compound & symmetry & method & remark & energy of formation [eV/atom] \\
\hline
Y$_{3}$AlO$_{6}$ & #146 & SevenNet-0 (machine-learned potential) & - & -3.35 \\
ordered Ge$_{0.2}$Si$_{0.8}$C & #160 & DFT-PBE & - & -0.13 \\
GeSi$_{2}$O$_{6}$ & #15 & MACE-MPA-0 (machine-learned potential) & - & -2.50 \\
HfZr2NbO8 & P-4m2 & DFT-PBEsol & - & -3.29 \\
TaNbCN & #160 & DFT (r2SCAN) & - & -0.97 \\
In4P2AsSb & P-42m & DFT (r2SCAN) & - & -0.31 \\
Hf$_{2}$TiCN$_{2}$ & #156 & PET-OMAD-S (machine-learned potential) & - & -1.66 \\
Pb$_{3}$Si & #187 & DFT-PBEsol & - & 0.31 \\
Ag$_{4}$Bi$_{4}$Se$_{7}$S & #160 & SevenNet-l3i5 (machine-learned potential) & - & -0.26 \\
TiMoC2 & P4/mmm & MACE-MPA-0 (machine-learned potential) & - & -0.44 \\
HfZr$_{5}$N$_{6}$ & #187 & rSCAN & doubtful: it includes the strain energy of another functional's geometry & -1.96 \\
BaPbSn$_{2}$O$_{6}$ & #123 & DFT (r2SCAN) & doubtful: it includes the strain energy of another functional's geometry & -2.02 \\
Lu2Rh2NiGe5 & Ibam & DFT-PBE & - & -0.66 \\
ordered In$_{0.375}$Al$_{0.625}$Sb & #8 & optB88-vdW & doubtful: it includes the strain energy of another functional's geometry & -0.17 \\
Ca2SnSb & Amm2 & DFT-PBEsol & - & -0.75 \\
SnZnSe$_{2}$ & #160 & rev-vdW-DF2 & - & -0.44 \\